compound & system & method & remark & result \\
\hline
($\bar{1}$11) facet of monoclinic HfO$_2$ bearing 2.3 terminal and 2.3 bridging hydroxyl (OH) groups per square nanometer & reaction O-[C3H9Si]* + MoO2Cl2 → O-MoO2Cl* + [C3H9Si]Cl at a full inhibitor layer of (dimethylamino)trimethylsilane (bound by SiMe3(NMe2) + H* → SiC3H9* + C2H7N; 3.1 per nm²), 1.31 nm² cell & rev-vdW-DF2//r2SCAN+rVV10 & not checked against measurements & reaction energy before product desorption, relative to the separated reactants -0.86 eV; energy of the separated products relative to the separated reactants -0.82 eV \\
amorphous SiO2 with 4.1 OH per nm² & reaction C4H7O2* + H2 → nPrCOOH + H* at a full inhibitor layer of butanoic acid (bound by nPrCOOH + OH* → C4H7O2* + H2O; 3.4 per nm²), 1.45 nm² cell & ωB97M-V//r2SCAN+rVV10 & r2SCAN+rVV10 missed its lab check on layers' densities and losses; one patch of a glass that a learned potential made; the slab has a lower form & reaction energy before product desorption, relative to the separated reactants 0.53 eV; energy of the separated products relative to the separated reactants 1.49 eV; energy cost of desorbing the volatile by-product 0.96 eV \\
W(110) (clean surface) & reaction Mo(cht)(CO)3 → C10H7MoO3* + H* (by C-H scission; Mo(cht)(CO)3 = tricarbonyl(cycloheptatriene)molybdenum) at a full inhibitor layer of aniline (bound by aniline → C6H6N* + ½ H2; 2.7 per nm²), 1.48 nm² cell & optB88-vdW//r2SCAN+rVV10 & not checked against measurements & reaction energy before product desorption, relative to the separated reactants 0.07 eV \\
bare TiN(100) & reaction [C4H9S]* + InMe3 → Me* + [C4H9S]InMe2 (InMe3 = trimethylindium) at a full inhibitor layer of butanethiol (bound by BuSH → C4H9S* + ½ H2; 5.6 per nm²), 1.78 nm² cell & rev-vdW-DF2//r2SCAN+rVV10 & not checked against measurements; other bonds change too; the reference layer relaxed to a lower form & energy of the separated products relative to the separated reactants 1.12 eV \\
H-passivated Si(110) with a single H bonded to every outermost Si atom & reaction Si-H* + Ru(tmm)(CO)3 → Si-Ru(CO)3(tmm·H)* (Ru(tmm)(CO)3 = tricarbonyl(trimethylenemethane)ruthenium), 1.25 nm² cell & optB88-vdW//r2SCAN+rVV10 & not checked against measurements & reaction energy before product desorption, relative to the separated reactants 0.10 eV \\
Cu(100) (clean surface) & reaction MoCl5 → MoCl4* + Cl* at a full inhibitor layer of butanethiol (bound by BuSH → C4H9S* + ½ H2; 5.9 per nm²), 1.01 nm² cell & r2SCAN+rVV10 & not checked against measurements; a product has no bond to the surface, and might desorb & reaction energy before product desorption, relative to the separated reactants -0.88 eV \\